First-principles data

r²SCAN+U predicts that NaCeCu₂Cl₈ (P-1) has an electron effective mass of 11.00 m0.

r2SCAN meta-GGA gives the 119Sn Mössbauer spectrum of Zr₄SnSiC₂ (P-6m2) a Sn Mössbauer shift δ (w.r.t. CaSnO₃ or SnO₂) of 2.07 mm/s, a quadrupolar splitting for Sn of 2.64 mm/s, a Vzz at the Sn nucleus of -31.9 ×10²¹ V/m² and an electric field gradient asymmetry η at the tin nucleus of 0.00.

r²SCAN+rVV10 predicts that SrYAgTe₂S (Cmcm) has a K/μ of 1.71, a vl of 3.91 km s⁻¹, a transverse elastic wave velocity vt of 2.24 km s⁻¹, an average speed of sound of 2.49 km s⁻¹, a Debye temperature TD of 246 K and a minimum lattice thermal conductivity κ_min of 0.51 W/m·K.

r²SCAN+rVV10 gives Ba₂BiSbS₅ (Cmc2₁) a closest Sb–S contact distance of 2.57 Å, a closest Bi–S contact distance of 2.68 Å and a closest Ba–S contact distance of 3.12 Å.

r²SCAN+U gives Ag₂MnF₈ (P-3m1) a Vzz at the Ag nucleus of 23.0 ×10²¹ V/m², an electric field gradient asymmetry η at the silver nucleus of 0.00, a Vzz at the Mn nucleus of 0.86 ×10²¹ V/m², an electric field gradient asymmetry η at the manganese nucleus of 0.00, a Mn NQCC (absolute value) of 6.89 MHz and a max. NQR freq. (Mn) of 2.07 MHz.

r²SCAN+rVV10 gives HgInAlTe₂Se₂ (P1) a Vzz at the In nucleus of 1.31 ×10²¹ V/m², an electric field gradient asymmetry η at the indium nucleus of 0.59, an In NQCC (absolute value) of 24.5 MHz, a max. NQR freq. (In) of 3.97 MHz, a Vzz at the Al nucleus of -0.72 ×10²¹ V/m² and an electric field gradient asymmetry η at the aluminum nucleus of 0.41.

r²SCAN+rVV10 gives CaTmAgTe₃ (P2₁/m) a m*h,b of 0.18 m0, an effective hole mass mh along the reciprocal axis a* of 1.1 m0 and a hole effective mass along [001] of 2.3 m0.

r2SCAN meta-GGA predicts that LaPdSn (Pnma) has a reflectivity (450 nm) of 44 %, a reflectivity (550 nm) of 48 %, a reflectivity (633 nm) of 43 % and a reflectivity (650 nm) of 43 %.

r²SCAN+rVV10 gives MnTi₂S₆ (C2/m) a paramagnetic Curie temperature θp of 68 K.

r2SCAN meta-GGA gives Ba₈GaGe₂ (C2/m) a shear modulus G of 10.1 GPa, an elastic modulus of 25.2 GPa, a Poisson coefficient of 0.25, a crystal density of 4.62 g cm⁻³, a bulk modulus (K) of 16.3 GPa and a universal anisotropy of 0.31.

r2SCAN meta-GGA gives EuHfRh₂ (P4/mmm) a PDOS(EF) of europium 5d orbitals per eV per atom of Eu of 0.30, a PDOS(EF) of europium 4f orbitals per eV per atom of Eu of 0.71, a PDOS(EF) of hafnium 5d orbitals per eV per atom of Hf of 0.28 and a PDOS(EF) of rhodium 4d orbitals per eV per atom of Rh of 0.33.

r2SCAN meta-GGA predicts that Na₂Ca₂ReO₆ (C2/m) has a volume of 14.0 Å3/atom.